Formula, Case, Functional, Remark, Log10 of the uptake rate on TiSi2(001) over that on SiO2 (150 °C), Log10 of the uptake rate on TiSi2(001) over that on SiO2 (250 °C), Log10 of the uptake rate on TiSi2(001) over that on SiO2 (350 °C)
bare C54-TiSi2(001) surface relative to amorphous SiO2 (OH density 4.1 nm⁻²), "initial uptake of bis(cyclopentadienyl)ruthenium with no inhibitor, under 10 Pa of precursor", transition-state theory on optB88-vdW//r2SCAN+rVV10 (no better than guessing on published processes), "r2SCAN+rVV10 missed its lab check on sticking probabilities; first steps on ideal surfaces, not a film's selectivity; one patch of a glass that a learned potential made; the slab has a lower form; this approach missed its lab check on selectivity; uptake on TiSi2(001) may be too high", 14.4, 11.6, 9.7